Computed values

ordered Mg0.5Zn0.5S in Pmc21, -3.6% uniaxial strain along [010]; PET-OMAD-S+D3(BJ) (machine-learned potential); strain energy Es 5.135 meV/atom; stress along the uniaxial loading direction (positive for tension) -2.165 GPa